Within DD-PBE0 on HSE06 geometries, a Ga atom occupying a Zr lattice site next to an O vacancy defect in baddeleyite (zirconium(IV) oxide) (q = 0, S = 1/2, 3-fold coordinated O site with a mean Zr–O distance of 2.09 Å, approximate C1 symmetry) (remark: this charge is never the stable one) is found to have a net unpaired spin on all gallium atoms combined of 0.11 electrons, a net unpaired spin on all oxygen atoms combined of 0.34 electrons and a net unpaired spin on all zirconium atoms combined of 0.55 electrons. Within DD-PBE0 on HSE06 geometries, a Pd atom occupying a Ga lattice site in beta-gallium sesquioxide (q = 0, S = 1/2, 6-fold coordinated Ga site with a mean O–Ga distance of 2.00 Å, approximate C1 symmetry) is found to have a net unpaired spin on all gallium atoms combined of 0.01 electrons, a net unpaired spin on all oxygen atoms combined of 0.36 electrons and a net unpaired spin on all palladium atoms combined of 0.64 electrons. Within PBEsol on HSE06 geometries, interstitial Mo in wurtzite GaN (P63mc) (charge +1, spin 1/2, about C3v symmetry) is found to have a net unpaired spin on all gallium atoms combined of 0.07 electrons, a net unpaired spin on all molybdenum atoms combined of 0.72 electrons and a net unpaired spin on all nitrogen atoms combined of 0.21 electrons. Within r²SCAN on HSE06 geometries, W on In's site next to Zn on Ga's site in InGaZnO4 (P2/m) (Ga and Zn ordered in rows, charge +1, spin 1/2, on the In site with 6 O at a mean 2.19 Å, about C1 symmetry) is found to have a net unpaired spin on all gallium atoms combined of 0.01 electrons, a net unpaired spin on all indium atoms combined of 0.04 electrons, a net unpaired spin on all oxygen atoms combined of 0.20 electrons, a net unpaired spin on all tungsten atoms combined of 0.74 electrons and a net unpaired spin on all zinc atoms combined of 0.01 electrons.